We ran rev-vdW-DF2 on Cl_ad on CoSi<sub>2</sub>(111) (Si termination) (2.0 Cl atoms/nm², most stable site) and found that its Cl height above the topmost atoms of the clean surface is 2.11 Å, its minimum Cl–Si interatomic distance is 2.10 Å and its net Bader charge of Cl is -0.69 e.
When NH<sub>2</sub> adsorbate on a clean amorphous InGaZnO<sub>4</sub> substrate (coverage 0.86 per nm², intact) is calculated with rev-vdW-DF2//r2SCAN+rVV10 (remark: not checked against measurements; the gap nearly closes, so it's sensitive to the cell and method; one small patch, and a learned potential made the glass), the adsorption energy E<sub>ads</sub> (negative = exothermic) is -1.60 eV.
We ran DFT (PBEsol) on migration of the N<sub>O</sub>–V<sub>O</sub> pair in α-quartz silica (path: the lowest for long-range travel along one line, charge -1) (remark: a rival form or path lies close; not checked against measurements) and found that its lowest principal value of the migration dipole tensor, P<sub>saddle</sub> − ⟨P<sub>ground</sub>⟩ with the ground state averaged over its orientations (positive when it dilates the lattice) is -14.5 eV, its middle eigenvalue of ΔP = P<sub>saddle</sub> − ⟨P<sub>ground</sub> state⟩, with ⟨ ⟩ the average over orientations (positive for lattice expansion) is 2.3 eV and its ΔP<sub>max</sub>, largest principal elastic dipole of the transition state after subtracting the orientation-averaged ground-state dipole (positive for dilatation of the crystal) is 7.0 eV.
When an O vacancy in amorphous In-Ga-Zn oxide (In:Ga:Zn = 3:1:2) (168-atom sample no. 2, Fermi level at the conduction band minimum, against ½O2) is calculated with HISS (remark: a learned potential made the glass; not checked against measurements), the E<sub>f</sub> at the most stable site (q = +2) is 2.84 eV and the E<sub>f</sub> at the most stable site (q = 0) is 2.52 eV.
We ran transition-state theory on RPBE with PBEsol's prefactor on one adsorbed Pd atom on an W(211) substrate (remark: the same calculation in r2SCAN+rVV10 missed its lab check on barriers) and found that its jump rate per path in the next-easiest direction after the easiest at 25 °C is 0.025 s⁻¹, its jump rate per path in the next-easiest direction after the easiest at 100 °C is 15 s⁻¹, its jump rate per path in the next-easiest direction after the easiest at 250 °C is 21000 s⁻¹ and its jump rate per path in the next-easiest direction after the easiest at 400 °C is 1.1e+06 s⁻¹.
When gaseous MnMe(CO)2 (name: dicarbonyl(methyl)manganese) is calculated with binary-encounter-Bethe (BEB) theory on Hartree-Fock orbitals with an ωB97M-V threshold (remark: not checked against measurements; Hartree-Fock's electronic state may differ from DFT's), the ⟨σ<sub>ion</sub> v⟩ for Maxwellian electrons at kT_e = 2 eV is 5.7e-16 m³/s, the ⟨σ<sub>ion</sub> v⟩ for Maxwellian electrons at kT_e = 3 eV is 3.1e-15 m³/s, the ⟨σ<sub>ion</sub> v⟩ for Maxwellian electrons at kT_e = 5 eV is 1.6e-14 m³/s and the ⟨σ<sub>ion</sub> v⟩ for Maxwellian electrons at kT_e = 10 eV is 7.5e-14 m³/s.
When the reaction RuCl4* + AlCl2* → AlCl3* + RuCl3* on Al-terminated RuAl(100) is calculated with harmonic transition-state theory on rev-vdW-DF2 (remark: this method missed its lab check on barriers; the saddle is only one stage's, and another may be higher; DFT didn't follow the whole path), the log10 k<sub>fwd</sub> (s⁻¹ per site, unit coverages) at 200 °C is 9.1, the log10 k<sub>fwd</sub> (s⁻¹ per site, unit coverages) at 300 °C is 9.6 and the log10 k<sub>fwd</sub> (s⁻¹ per site, unit coverages) at 400 °C is 9.9.
When the reaction Hf(MeCp)2Me(OMe) → C14H19HfO* + H* (by C-H scission; Hf(MeCp)2Me(OMe) = methoxo(methyl)bis(methylcyclopentadienyl)hafnium) at a full inhibitor layer of butylphosphonic acid (bound by BuPO3H2 → PC4H10O3* + ½ H2; 5.7 per nm²), less one molecule per cell, on clean (0001) facet of Ru (1.57 nm² cell) is calculated with rev-vdW-DF2//r2SCAN+rVV10 (remark: not checked against measurements; a higher saddle may lie on the way; an unconfirmed saddle; the reference layer relaxed to a lower form), the energy of the transition state with respect to the separated reactants is 2.62 eV, the reaction barrier from the adsorbed state is 3.35 eV and the inhibitor-induced shift in transition-state energy (inhibited minus uninhibited surface, each at its best site) is 4.35 eV.
When an O atom (bonded to 1 In, 2 Ga and 1 Zn; 2.90 Å from the defect) at an O vacancy holding one H (charge -1; as H on metal; the missing O was bonded to 3 In; nearest metals In at 1.7 Å, In at 2.1 Å, In at 2.3 Å, Ga at 3.0 Å and Zn at 3.1 Å) in amorphous phase of In-Ga-Zn-O with 4:2:3 cation stoichiometry is calculated with DFT (r2SCAN) (remark: not checked against measurements; a learned potential made the glass; it may ionize in a larger cell; metals trap two of the electrons, and in HSE06 such forms are almost never as stable as charge +1; without the cell's charged background, about 0.2 eV higher per unit of positive charge; with the core hole its sign may differ), the initial-state contribution to the O 1s binding energy shift from the average over O atoms in the defect-free film is 0.76 eV and the defect-induced initial-state shift in the O 1s binding energy of the same atom is 0.06 eV.
We ran DFT (r2SCAN) on ZrO<sub>2</sub>:Ga (Pca2₁, 6.25% cation-site substitution, 1.56% of O sites vacant for charge balance) ((111) film at -1% biaxial strain, one quasi-random Zr30Ga2O63 cell) (remark: not checked against measurements; the polar phase is strongly distorted) and found that its unit-cell parameter a is 5.273 Å, its b is 5.057 Å and its unit-cell dimension along the c axis is 5.084 Å.
When N on O's site in amorphous In-Zn oxide (In:Zn = 2:1) is calculated with HISS (remark: a learned potential made the glass; not checked against measurements, and a related check on crystals missed), the standard deviation σ of the site-resolved reaction energies for filling oxygen vacancies of charge +2 from ½N<sub>2</sub> to give defects of charge -1 with the Fermi level at the bottom of the conduction band is 1.01 eV.
We ran CCSD(T)//ωB97X-D3(BJ) on the gas-phase oxidative addition PtCl2(CO) + Si2H6 → Pt(SiH3)2Cl2(CO) (remark: the same calculation in ωB97M-V missed its lab check on activation energies; its basis overbinds saddles with such heavy atoms, so the barrier is probably too low) and found that its enthalpy of activation at 298 K (singlet pathway, from separated reactants) is -75.6 kJ mol⁻¹.
When gaseous ReO (name: rhenium monoxide) is calculated with CCSD(T)//ωB97X-D3(BJ) (remark: a ground state's spin is unsure; lacks the spin-orbit correction), the ionisation energy (vertical) is 8.38 eV.
When interstitial B in tetragonal BaTiO3 [P4mm] is calculated with DD-RSH-CAM (remark: the perfect host is probably unstable at 0 K; this charge state isn't settled), the distance between B and its nearest neighbor O in the +3 charge state is 1.35 Å and the distance between B and its nearest neighbor O in the +2 charge state is 1.34 Å.
We ran a collision-limit estimate on r2SCAN-D4//PBE0-D3(BJ) on the gas-phase reaction GeHI3 → GeHI2 + I (remark: not checked against measurements) and found that its maximum possible log10 k∞ at 200 °C, k∞ in s⁻¹ is -8.0, its maximum possible log10 k∞ at 300 °C, k∞ in s⁻¹ is -3.6 and its maximum possible log10 k∞ at 400 °C, k∞ in s⁻¹ is -0.5.
When the band of the bend of OH bonded to two Al (the lower in wavenumber of 2 such; 2 modes per cell) at the reacting site before the step O-H* + Hf(OMe)4 → O-Hf(OMe)3* + MeOH on hydroxylated α-Al2O3(0001), with 15.3 bridging OH per nm² (1.4 nm² cell) is calculated with DFT (PBEsol) (remark: such values missed their lab check in r2SCAN+rVV10; less sure, as it couples to atoms that were held), the harmonic vibrational frequency (intensity-weighted average) is 761 cm^-1.